Calculated properties

Compound & Space group & Theory & Result & experiment \\
\hline
monoclinic Br$_6$In$_5$Rb & C2/m, monoclinic & r²SCAN+rVV10 & electron effective mass along a direction 4° from [10$\bar{1}$] 0.36 m₀; electron effective mass along a direction 4° from [101] 0.42 m₀; effective electron mass in the b direction 0.48 m₀ & - \\
triclinic Cd$_3$Cs$_2$K$_2$O$_5$ & P$\bar{1}$, triclinic & DFT-r2SCAN & electron m* at 13° relative to the c axis 0.35 m₀; conduction-band effective mass 13° off the bc-plane normal 0.37 m₀; m$_e$* at 17° from b 0.39 m₀ & - \\
BaGa2GeS6 & P1 & DFT-r2SCAN & electron effective mass along a direction 23° from [111] 0.62 m₀; electron effective mass along a direction 17° from [11$\bar{1}$] 1.7 m₀; electron effective mass along a direction 16° from [1$\bar{1}$0] 3.3 m₀ & - \\
LaAgBr4 & C2/m & r²SCAN+rVV10 & electron effective mass along [100] 1.6 m₀; effective electron mass in the b direction 1.7 m₀ & - \\
Ag2HgGeSeS3 & Cm & DFT-r2SCAN & m$_e$* (5° from [100]) 0.10 m₀; effective electron mass in the b direction 0.11 m₀; conduction-band effective mass at 5° from the normal to the (001) plane 0.14 m₀ & - \\
triclinic K$_2$S$_3$Si & P$\bar{1}$, triclinic & r²SCAN+rVV10 & electron m* at 13° relative to the c axis 0.58 m₀; conduction-band effective mass 8° off the bc-plane normal 1.1 m₀; electron effective mass m* along a direction tilted 18° from the reciprocal axis b* 2.9 m₀ & - \\
KTiI3 & P1 & r²SCAN+U+rVV10 & electron effective mass along [100] 19 m₀ & - \\
monoclinic Cr$_2$Na$_2$S$_6$Sn & C2/m, monoclinic & DFT-r2SCAN & m$_e$* (3° from [100]) 1.1 m₀; effective electron mass in the b direction 1.7 m₀; conduction-band effective mass at 3° from the normal to the (001) plane 9.1 m₀ & - \\
trigonal BrCdTeTl & P3m1, trigonal & r²SCAN+rVV10 & in-plane electron effective mass m*$_{ab}$ 0.16 m₀; electron effective mass along c 1.0 m₀ & - \\
monoclinic CaO$_7$Ti$_2$Zr & C2, monoclinic & DFT-r2SCAN & electron effective mass along a direction 12° from [101] 4.8 m₀; electron effective mass along a direction 3° from [10$\bar{1}$] 5.6 m₀; effective electron mass in the b direction 5.8 m₀ & - \\
monoclinic C$_{21}$H$_{17}$AsO & P2$_1$, monoclinic & r²SCAN+rVV10 & effective electron mass in the b direction 2.1 m₀ & - \\
monoclinic Cu$_2$S$_5$Sr$_2$U & C2/m, monoclinic & DFT-r2SCAN & conduction-band effective mass at 20° from the normal to the (001) plane 2.2 m₀; effective electron mass in the b direction 3.9 m₀; m$_e$* (20° from [100]) 8.7 m₀ & - \\
monoclinic La$_2$S$_4$Zn & P2$_1$/m, monoclinic & DFT-r2SCAN & m$_e$* (9° from [100]) 0.44 m₀; conduction-band effective mass at 9° from the normal to the (001) plane 0.47 m₀; effective electron mass in the b direction 0.55 m₀ & - \\
monoclinic Pa$_2$S$_6$Sn & C2/c, monoclinic & r²SCAN+rVV10 & conduction-band effective mass at 5° from the normal to the (001) plane 5.2 m₀; m$_e$* (5° from [100]) 10 m₀; effective electron mass in the b direction 32 m₀ & - \\
Cd2CoBr6 & P-31m & r²SCAN+U+rVV10 & in-plane electron effective mass m*$_{ab}$ 1.7 m₀ & - \\
monoclinic HKSn & P2$_1$/m, monoclinic & r²SCAN+rVV10 & effective electron mass in the b direction 0.077 m₀; conduction-band effective mass at 13° from the normal to the (001) plane 0.23 m₀; m$_e$* (13° from [100]) 3.0 m₀ & - \\
orthorhombic C$_3$H$_9$N$_3$O$_2$ & P2$_1$2$_1$2$_1$, orthorhombic & r²SCAN+rVV10 & electron effective mass along [100] 2.3 m₀; effective electron mass in the b direction 5.5 m₀; electron effective mass along c 24 m₀ & - \\
triclinic H$_4$I$_5$Np & P1, triclinic & r²SCAN+rVV10 & conduction-band effective mass 9° off the bc-plane normal 2.0 m₀; electron effective mass along a direction 13° from [011] 5.8 m₀; m$_e$* at 13° from b 22 m₀ & - \\
RbAgZrTe3 & P21/m & r²SCAN+rVV10 & effective electron mass in the b direction 0.30 m₀; m$_e$* (4° from [100]) 1.0 m₀; conduction-band effective mass at 4° from the normal to the (001) plane 4.2 m₀ & - \\
triclinic C$_9$H$_7$CrO$_3$ & P$\bar{1}$, triclinic & r²SCAN+rVV10 & electron effective mass along a direction 3° from [01$\bar{1}$] 4.2 m₀; m$_e$* (15° from [100]) 35 m₀ & - \\
triclinic C$_{21}$H$_{15}$ClO$_2$S & P$\bar{1}$, triclinic & r²SCAN+rVV10 & electron m* at 8° relative to the c axis 3.5 m₀; electron effective mass m* along a direction tilted 13° from the reciprocal axis b* 16 m₀ & - \\
monoclinic NbO$_2$ & P2$_1$/c, monoclinic & DFT-r2SCAN & m$_e$* (18° from [100]) 1.1 m₀; conduction-band effective mass at 18° from the normal to the (001) plane 1.6 m₀; effective electron mass in the b direction 4.1 m₀ & NbO2 (I41/a): electron mass = 13 m_e \\
monoclinic FeIrLi$_4$O$_6$ & C2, monoclinic & r²SCAN+U & electron effective mass along [100] 2.1 m₀; effective electron mass in the b direction 4.6 m₀ & - \\
orthorhombic NiO$_6$PdPt$_2$ & Cmmm, orthorhombic & r²SCAN+U & electron effective mass along c 1.5 m₀; effective electron mass in the b direction 1.7 m₀; electron effective mass along [100] 3.0 m₀ & - \\
triclinic CH$_7$N$_7$O$_4$ & P$\bar{1}$, triclinic & r²SCAN+rVV10 & electron effective mass along a direction 7° from [110] 2.0 m₀; electron effective mass along a direction 6° from [1$\bar{1}$0] 20 m₀ & - \\
KTa(AsO4)2 & C2/m & DFT-r2SCAN & effective electron mass in the b direction 0.61 m₀; electron effective mass along [100] 0.89 m₀; electron effective mass perpendicular to the ab plane 14 m₀ & - \\
triclinic CrLa$_2$LiO$_6$ & P$\bar{1}$, triclinic & r²SCAN+U & electron effective mass along a direction 4° from [110] 5.3 m₀; electron effective mass along a direction 4° from [1$\bar{1}$0] 6.9 m₀ & - \\
triclinic F$_4$NO$_3$RbTe & P$\bar{1}$, triclinic & DFT-r2SCAN & electron effective mass along a direction 24° from [1$\bar{1}$$\bar{1}$] 11 m₀; electron effective mass along a direction 23° from [11$\bar{1}$] 22 m₀; electron effective mass along a direction 20° from [1$\bar{1}$1] 25 m₀ & - \\
CrP2O6 & C2/c & r²SCAN+U & electron effective mass along c 1.6 m₀; effective electron mass in the b direction 2.2 m₀; electron effective mass perpendicular to the bc plane 28 m₀ & - \\
triclinic AuH$_3$Na & P$\bar{1}$, triclinic & r²SCAN+rVV10 & conduction-band effective mass 8° off the bc-plane normal 0.21 m₀; electron effective mass along a direction 8° from [01$\bar{1}$] 0.44 m₀; electron effective mass along a direction 21° from [011] 1.3 m₀ & - \\
KHgAlF6 & P-31c & DFT-r2SCAN & in-plane electron effective mass m*$_{ab}$ 0.76 m₀; electron effective mass along c 1.2 m₀ & - \\
rhombohedral K$_3$NpPu$_3$S$_8$ & R$\bar{3}$m, rhombohedral & r²SCAN+rVV10 & in-plane electron effective mass m*$_{ab}$ 2.5 m₀ & - \\